Simulation summary

cubic FrK₂As (space group Fm3̄m, cubic), (1 1 0) face, thickness t = 5.9 Å; DFT (PBEsol); surface energy: 0.15 J m-2
orthorhombic Ti₃Ru₃Ni₂Al₂ (space group Amm2, orthorhombic), (0 1 0) face, thickness t = 8.3 Å; HSE06 hybrid DFT (remark: doubtful: it includes the strain energy of another functional's geometry); surface energy: 2.38 J m-2
tetragonal Mg₂Si (space group P4/nmm, tetragonal), (1 0 0) face, thickness t = 6.2 Å; BLYP (remark: doubtful: it includes the strain energy of another functional's geometry); surface energy: 0.65 J m-2
trigonal Rb₂AgRhCl₆ (space group P3̄m1, trigonal), (101̄0) face, thickness t = 12.0 Å; HISS (remark: doubtful: it includes the strain energy of another functional's geometry); surface energy: 0.10 J m-2
MoPd2Si3 (space group Pmc21), (010) surface, 18.3 Å film; PET-OMAD-S (machine-learned potential); surface energy: 2.78 J m-2
triclinic Ti₂Ta₄Nb (space group P1̄, triclinic), (0 1 0) face, thickness t = 18.3 Å; r2SCAN+D3(BJ)-ATM; surface energy: 2.82 J m-2
famatinite-type InGa₃N₄, (1 0 0) face, thickness t = 9.3 Å; r2SCAN+rVV10 (remark: doubtful: it includes the strain energy of another functional's geometry); surface energy: 2.54 J m-2
HfNi2As2 (space group P-3m1), (11-20) surface, 5.9 Å film; HISS (remark: doubtful: it includes the strain energy of another functional's geometry); surface energy: 1.36 J m-2
BaRh2Zn (space group R-3m), (11-20) surface, 6.6 Å film; HSE06 hybrid DFT (remark: doubtful: it includes the strain energy of another functional's geometry); surface energy: 1.01 J m-2
tetragonal Nb₂Ru (space group I4/mmm, tetragonal), (0 0 1) face, thickness t = 9.6 Å; DFT (PBEsol); surface energy: 3.30 J m-2
hexagonal MoPt₃Ni₃ (space group P6₃/m, hexagonal), (0001) face, thickness t = 4.3 Å; r2SCAN meta-GGA; surface energy: 1.90 J m-2
monoclinic Pt₃Cu₇ (space group C2/m, monoclinic), (0 1 0) face, thickness t = 7.5 Å; MEAM (force field); surface energy: 1.73 J m-2